DFT results

monoclinic C3 Mo2 Tb2 (space group C2/m) by DFT (r2SCAN) (remark: 4f moments left out) => net magnetic moment μ 0.0 μ_B/atom
rhombohedral Ge1 In1 Te3 (space group R-3) by optB86b-vdW => net magnetic moment μ 0.0 μ_B/atom
monoclinic B1 La1 O6 W1 (space group P21) by r2SCAN+rVV10 => net magnetic moment μ 0.0 μ_B/atom
AgBi3Ta12O36 (space group P1) by DFT (r2SCAN) => net magnetic moment μ 0.0 μ_B/atom
monoclinic Ge1 K1 Nd1 S4 (space group P21) by DFT (r2SCAN) (remark: 4f moments left out) => net magnetic moment μ 0.0 μ_B/atom
orthorhombic O4 Ra3 Sn1 (space group Pmn21) by DFT (r2SCAN) => net magnetic moment μ 0.0 μ_B/atom
Ca24Ti3SnO32 (space group Pm-3m) by r2SCANh => net magnetic moment μ 0.0 μ_B/atom
monoclinic Mg2 Te3 Zn1 (space group Cc) by SCAN => net magnetic moment μ 0.0 μ_B/atom
orthorhombic Al1 Tb2 Te1 (space group Cmcm) by DFT (r2SCAN) (remark: 4f moments left out) => net magnetic moment μ 0.0 μ_B/atom
trigonal In8 Mg7 S4 Se16 Sn1 (space group P3m1) by HSE06+D3 => net magnetic moment μ 0.0 μ_B/atom
HgCdOSe (space group Pca21) by r2SCAN+rVV10 => net magnetic moment μ 0.0 μ_B/atom
tetragonal Si4 Ta1 Zr5 (space group P4/m) by DFT (r2SCAN) => net magnetic moment μ 0.0 μ_B/atom